Calculated properties

At the optB88-vdW//rev-vdW-DF2 level, the reaction CoCp2(g) + 2 SiH4(g) → CoSi2(s) + 5 C2H2(g) + 4 H2(g) (remark: this method missed its lab check, putting depositions too far uphill) shows an electronic reaction energy of 8.33 eV, a reaction free energy with each gas at 1 bar (200 °C) of 3.70 eV, a reaction free energy with each gas at 1 bar (300 °C) of 2.84 eV and a reaction free energy with each gas at 1 bar (400 °C) of 1.96 eV.
At the rev-vdW-DF2 level, the reaction Hf(CH3O)(MeCp)2(CH3)(g) + 2 SiH4(g) → HfSi2(s) + cyclo[C(CH2)CHCHCHCH](g) + 7/2 C2H2(g) + CO(g) + 15/2 H2(g) (remark: this method missed its lab check, putting depositions too far uphill) shows an electronic reaction energy of 12.94 eV, a reaction free energy with each gas at 1 bar (200 °C) of 5.23 eV, a reaction free energy with each gas at 1 bar (300 °C) of 3.88 eV and a reaction free energy with each gas at 1 bar (400 °C) of 2.51 eV.
According to RPBE//rev-vdW-DF2, the reaction Rh(C2H4)2Cp(g) + 5/2 N2H4(g) → Rh(s) + 2 C2H4(g) + 5 HCN(g) + 5 H2(g) (remark: this method missed its lab check, putting depositions too far uphill) has an electronic reaction energy of 4.47 eV, a reaction free energy with each gas at 1 bar (200 °C) of -2.89 eV, a reaction free energy with each gas at 1 bar (300 °C) of -4.11 eV and a reaction free energy with each gas at 1 bar (400 °C) of -5.34 eV.
According to optB88-vdW//rev-vdW-DF2, the reaction Ir(CH2CHCH2)(CO)3(g) + 3/4 N2H4(g) → Ir(s) + 3/2 C2H4(g) + 3 CO(g) + H2(g) + 3/4 N2(g) (remark: this method missed its lab check, putting depositions too far uphill) has an electronic reaction energy of 1.73 eV, a reaction free energy with each gas at 1 bar (200 °C) of -1.74 eV, a reaction free energy with each gas at 1 bar (300 °C) of -2.36 eV and a reaction free energy with each gas at 1 bar (400 °C) of -2.97 eV.
According to optB88-vdW//rev-vdW-DF2, the reaction Pt(CH3)3Cp(g) + 8 HCOOH(g) → Pt(s) + 16 CO(g) + 15 H2(g) (remark: this method missed its lab check, putting depositions too far uphill) has an electronic reaction energy of 17.56 eV, a reaction free energy with each gas at 1 bar (200 °C) of -0.30 eV, a reaction free energy with each gas at 1 bar (300 °C) of -3.25 eV and a reaction free energy with each gas at 1 bar (400 °C) of -6.22 eV.
At the r2SCAN+rVV10//rev-vdW-DF2 level, the reaction Co(CH2CHCH2)(CO)3(g) + 3/8 (CH3)3CNH2(g) → Co(s) + 3/8 CH3C(CH2)NH2(g) + 13/8 CH2CCH2(g) + 3/2 CO2(g) (remark: this method missed its lab check, putting depositions too far uphill) shows an electronic reaction energy of 1.78 eV, a reaction free energy with each gas at 1 bar (200 °C) of 0.23 eV, a reaction free energy with each gas at 1 bar (300 °C) of -0.06 eV and a reaction free energy with each gas at 1 bar (400 °C) of -0.35 eV.
At the RPBE//rev-vdW-DF2 level, the reaction Mo(CH2CHCHCH2)3(g) + 2 (CH3)3CNH2(g) → Mo(s) + 2 CH3C(CH2)CH3(g) + 4 CH3CHCH2(g) + N2(g) (remark: this method missed its lab check, putting depositions too far uphill) shows an electronic reaction energy of -1.43 eV, a reaction free energy with each gas at 1 bar (200 °C) of -5.43 eV, a reaction free energy with each gas at 1 bar (300 °C) of -6.20 eV and a reaction free energy with each gas at 1 bar (400 °C) of -6.95 eV.
At the rev-vdW-DF2 level, the reaction Cu(acac)2(g) + 4 [AlH(CH3)2]2(g) → CuAl2(s) + 2 Al(acac)(CH3)2(g) + 4 Al(CH3)3(g) + 4 H2(g) (acac: acetylacetonate) (remark: this method missed its lab check, putting depositions too far uphill) shows an electronic reaction energy of -3.11 eV, a reaction free energy with each gas at 1 bar (200 °C) of -6.58 eV, a reaction free energy with each gas at 1 bar (300 °C) of -7.25 eV and a reaction free energy with each gas at 1 bar (400 °C) of -7.91 eV.
At the rev-vdW-DF2 level, the reaction Ti(N(CH3)2)2Cl2(g) + 3 SiH2I2(g) → TiSi2(s) + 2 CH3NCH2(g) + SiCl2(g) + H2(g) + 6 HI(g) (remark: this method missed its lab check, putting depositions too far uphill) shows an electronic reaction energy of 7.90 eV, a reaction free energy with each gas at 1 bar (200 °C) of 3.57 eV, a reaction free energy with each gas at 1 bar (300 °C) of 2.80 eV and a reaction free energy with each gas at 1 bar (400 °C) of 2.03 eV.
According to RPBE//rev-vdW-DF2, the reaction of gaseous ZrCl4 with 2 SiH3CH3(g) to give solid ZrSi2, 2 CH4(g) and 4 HCl(g) (remark: this method missed its lab check, putting depositions too far uphill) has an electronic reaction energy of 2.96 eV, a reaction free energy with each gas at 1 bar (200 °C) of 1.48 eV, a reaction free energy with each gas at 1 bar (300 °C) of 1.17 eV and a reaction free energy with each gas at 1 bar (400 °C) of 0.85 eV.
At the r2SCAN+rVV10//rev-vdW-DF2 level, the reaction 3.362 W(s) + CH3CH(CH3)OH(g) → 0.02128 W17O47(s) + 3 WC(s) + 4 H2(g) (remark: not checked against measurements) shows an electronic reaction energy of -0.80 eV, a reaction free energy with each gas at 1 bar (200 °C) of -3.05 eV, a reaction free energy with each gas at 1 bar (300 °C) of -3.33 eV and a reaction free energy with each gas at 1 bar (400 °C) of -3.62 eV.
At the rev-vdW-DF2 level, the reaction Co(iPr-amd)2(g) → Co(s) + 15/2 C(s) + 2 N2(g) + 17/2 CH4(g) (iPr-amd: N,N'-diisopropylacetamidinate) (remark: this method missed its lab check, putting depositions too far uphill) shows an electronic reaction energy of -4.50 eV, a reaction free energy with each gas at 1 bar (200 °C) of -11.55 eV, a reaction free energy with each gas at 1 bar (300 °C) of -12.83 eV and a reaction free energy with each gas at 1 bar (400 °C) of -14.09 eV.
According to RPBE//rev-vdW-DF2, the reaction Ru(EtCp)2(g) + AlH3(N(CH3)3)(g) → RuAl(s) + 23/18 EtCpH(g) + 1/18 N(CH3)3(g) + 17/18 CH3NCH2(g) + 3 C2H4(g) (EtCpH: 1-ethylcyclopentadiene) (remark: this method missed its lab check, putting depositions too far uphill) has an electronic reaction energy of 0.11 eV, a reaction free energy with each gas at 1 bar (200 °C) of -2.70 eV, a reaction free energy with each gas at 1 bar (300 °C) of -3.27 eV and a reaction free energy with each gas at 1 bar (400 °C) of -3.83 eV.
According to optB88-vdW//rev-vdW-DF2, the reaction Cu(hfac)(vtms)(g) + 8/3 NH3(g) → Cu(s) + vtms(g) + 3/2 C2H2(g) + 2 CO(g) + 4/3 N2(g) + 6 HF(g) (hfac: hexafluoroacetylacetonate, vtms: vinyltrimethylsilane, SiC5H12) (remark: this method missed its lab check, putting depositions too far uphill) has an electronic reaction energy of 4.50 eV, a reaction free energy with each gas at 1 bar (200 °C) of -2.26 eV, a reaction free energy with each gas at 1 bar (300 °C) of -3.52 eV and a reaction free energy with each gas at 1 bar (400 °C) of -4.79 eV.
According to rev-vdW-DF2, HfSi(s) formation via HfF4(g) + 3 SiH3CH3(g) → HfSi(s) + 2 SiF2(g) + 3 H2(g) + 3 CH4(g) (remark: this method missed its lab check, putting depositions too far uphill) has an electronic reaction energy of 1.64 eV, a reaction free energy with each gas at 1 bar (200 °C) of -0.54 eV, a reaction free energy with each gas at 1 bar (300 °C) of -0.98 eV and a reaction free energy with each gas at 1 bar (400 °C) of -1.43 eV.
According to RPBE//rev-vdW-DF2, the reaction [CoCl2]2(g) + 8 SiHCl3(g) → Co2Si(s) + 7 SiCl4(g) + 4 H2(g) (remark: this method missed its lab check, putting depositions too far uphill) has an electronic reaction energy of -4.12 eV, a reaction free energy with each gas at 1 bar (200 °C) of -4.25 eV, a reaction free energy with each gas at 1 bar (300 °C) of -4.25 eV and a reaction free energy with each gas at 1 bar (400 °C) of -4.24 eV.
At the rev-vdW-DF2 level, the net deposition reaction 5 TiF4(gas) + 16 Si2Cl6(gas) = Ti5Si3(solid) + 19 SiCl4(gas) + 10 SiCl2F2(gas) (remark: this method missed its lab check, putting depositions too far uphill) shows an electronic reaction energy of -3.65 eV, a reaction free energy with each gas at 1 bar (200 °C) of -7.92 eV, a reaction free energy with each gas at 1 bar (300 °C) of -8.71 eV and a reaction free energy with each gas at 1 bar (400 °C) of -9.47 eV.
At the optB88-vdW//rev-vdW-DF2 level, the reaction Ru(CH2CHCHCH2)(PhEt)(g) + 4 HCHO(g) → Ru(s) + 6 C2H2(g) + 4 CO(g) + 6 H2(g) (PhEt: ethylbenzene) (remark: this method missed its lab check, putting depositions too far uphill) shows an electronic reaction energy of 15.02 eV, a reaction free energy with each gas at 1 bar (200 °C) of 5.70 eV, a reaction free energy with each gas at 1 bar (300 °C) of 4.10 eV and a reaction free energy with each gas at 1 bar (400 °C) of 2.48 eV.
According to optB88-vdW//rev-vdW-DF2, the reaction Cu(hfac)2(g) + 3 AlH3(N(CH3)3)(g) → CuAl(s) + 2 AlH2(hfac)(g) + 3 N(CH3)3(g) + 5/2 H2(g) (hfac: hexafluoroacetylacetonate) (remark: this method missed its lab check, putting depositions too far uphill) has an electronic reaction energy of -3.09 eV, a reaction free energy with each gas at 1 bar (200 °C) of -5.49 eV, a reaction free energy with each gas at 1 bar (300 °C) of -5.95 eV and a reaction free energy with each gas at 1 bar (400 °C) of -6.41 eV.
At the RPBE//rev-vdW-DF2 level, the reaction NiCp(NO)(g) + 22/5 O2(g) → Ni(s) + 4 CO2(g) + CO(g) + 17/10 H2(g) + 1/2 N2(g) + 4/5 H2O(g) (remark: this method missed its lab check, putting depositions too far uphill) shows an electronic reaction energy of -18.77 eV, a reaction free energy with each gas at 1 bar (200 °C) of -20.57 eV, a reaction free energy with each gas at 1 bar (300 °C) of -20.89 eV and a reaction free energy with each gas at 1 bar (400 °C) of -21.22 eV.
At the rev-vdW-DF2 level, the reaction Ti(N(CH3)2)3Cp(g) + [AlCl3]2(g) + 3 H2(g) → TiAl(s) + AlCp(g) + 3/2 HN(CH3)2(g) + 3/2 CH3NCH2(g) + 6 HCl(g) (remark: this method missed its lab check, putting depositions too far uphill) shows an electronic reaction energy of 11.30 eV, a reaction free energy with each gas at 1 bar (200 °C) of 7.37 eV, a reaction free energy with each gas at 1 bar (300 °C) of 6.59 eV and a reaction free energy with each gas at 1 bar (400 °C) of 5.83 eV.
At the rev-vdW-DF2 level, the reaction Ni(EtCp)2(g) + 2/3 Si3H8(g) → NiSi2(s) + 2 cyclo[C(CHCH3)CHCHCHCH](g) + 11/3 H2(g) (remark: this method missed its lab check, putting depositions too far uphill) shows an electronic reaction energy of -0.11 eV, a reaction free energy with each gas at 1 bar (200 °C) of -2.77 eV, a reaction free energy with each gas at 1 bar (300 °C) of -3.24 eV and a reaction free energy with each gas at 1 bar (400 °C) of -3.72 eV.
At the optB88-vdW//rev-vdW-DF2 level, the reaction 2 Ni(iPr-dad)2(g) + 9/2 [AlH(CH3)2]2(g) → Ni2Al3(s) + 6 AlH2(CH3)(g) + 12 CH3CCH(g) + 8 HCN(g) + 41/2 H2(g) (iPr-dad: 1,4-diisopropyl-1,4-diazabutadiene) (remark: this method missed its lab check, putting depositions too far uphill) shows an electronic reaction energy of 48.97 eV, a reaction free energy with each gas at 1 bar (200 °C) of 14.70 eV, a reaction free energy with each gas at 1 bar (300 °C) of 8.86 eV and a reaction free energy with each gas at 1 bar (400 °C) of 3.00 eV.
At the RPBE//rev-vdW-DF2 level, the reaction 2 WOF4(g) + 3/2 SiH4(g) → W(s) + WO2F2(g) + 3/2 SiF4(g) + 3 H2(g) (remark: this method missed its lab check, putting depositions too far uphill) shows an electronic reaction energy of -3.81 eV, a reaction free energy with each gas at 1 bar (200 °C) of -4.85 eV, a reaction free energy with each gas at 1 bar (300 °C) of -5.05 eV and a reaction free energy with each gas at 1 bar (400 °C) of -5.26 eV.